First-principles data

formula & space group & expt. & functional & high-frequency dielectric constant ε_∞ (r2SCAN) \\
\hline
trigonal cesium lead lanthanum fluoride (CsPbLaF₆) & No. 143 & - & r²SCAN & 2.82 \\
monoclinic lanthanum bismuth oxide (LaBi₅O₉) & No. 8 & - & r²SCAN & 5.90 \\
orthorhombic sodium zinc aluminum sulfide (NaZn₂AlS₄) & No. 31 & - & r²SCAN & 4.53 \\
chalcopyrite copper aluminum diselenide & No. 122 & electronic permittivity = 6.3 (chalcopyrite, from refractive index squared) & r²SCAN & 6.86 \\